Crystal, Theory, Result
α-Ti3AlC2(0001)/α-Ti3SiC2(0001), r2SCAN+rVV10, shortest interfacial contact distance 2.69 angstrom; work function difference (Ti3AlC2 minus Ti3SiC2) -0.781 eV
rutile-type RuO2(101)/α-Li2O(111), r2SCAN+rVV10, shortest interfacial contact distance 1.86 angstrom; interface dipole (ID) 1.52 eV
pyrite-type PdSb2(111)/rhombohedral RbTmO2(0001), r2SCAN+rVV10, shortest interfacial contact distance 3.59 angstrom; interface dipole (ID) 3.30 eV
"tetragonal MoSi2(001)/orthorhombic Ca3SiO(100), coincidence cell 2", r2SCAN+rVV10, shortest interfacial contact distance 2.46 angstrom; interface dipole (ID) 2.74 eV
"P63/mmc Ti2AlC(0001) on F-43m SiC(110), fit 3", r2SCAN+rVV10, shortest interfacial contact distance 2.11 angstrom; interface dipole (ID) -0.300 eV
"Pm-3m TbHg(110) on R-3m Sr3P2O8(01-12), fit 2", r2SCAN+rVV10, shortest interfacial contact distance 2.26 angstrom; interface dipole (ID) 1.70 eV
hexagonal Zr(0001)/orthorhombic SiS2(100), r2SCAN+rVV10, shortest interfacial contact distance 2.44 angstrom; interface dipole (ID) -0.774 eV
"3C-Ag(100)/hexagonal LiO(10-12), coincidence cell 2", r2SCAN+rVV10, shortest interfacial contact distance 2.10 angstrom; interface dipole (ID) -0.927 eV
"fcc Cu(110)/cubic K2Se(110), coincidence cell 3", r2SCAN+rVV10, shortest interfacial contact distance 2.54 angstrom; interface dipole (ID) 2.47 eV
B1 NdTe(100)/rhombohedral Bi2Te2Se(0001), r2SCAN+rVV10, shortest interfacial contact distance 3.22 angstrom; interface dipole (ID) -0.655 eV
bct In(110)/cubic CaO(100), r2SCAN+rVV10, shortest interfacial contact distance 2.64 angstrom; interface dipole (ID) 2.18 eV
trigonal Sb2Te(0001)/monoclinic SrSiO3(10-1), r2SCAN+rVV10, shortest interfacial contact distance 2.84 angstrom; interface dipole (ID) 0.114 eV
Pn-3m Cu2O(110) on P-43m Cu3NbS4(110), r2SCAN+rVV10, shortest interfacial contact distance 1.88 angstrom
"face-centered cubic Au(110)/orthorhombic MgB7(010), coincidence cell 2", r2SCAN+rVV10, shortest interfacial contact distance 2.15 angstrom; interface dipole (ID) 1.02 eV
Fd-3m NdPt2(100) on I-42m Cu2ZnGeS4(001), r2SCAN+rVV10, shortest interfacial contact distance 2.48 angstrom; interface dipole (ID) -1.25 eV
face-centered cubic Al(100)/tetragonal InGaSb2(001) [zincblende (100)], r2SCAN+rVV10, shortest interfacial contact distance 2.67 angstrom; interface dipole (ID) 0.0689 eV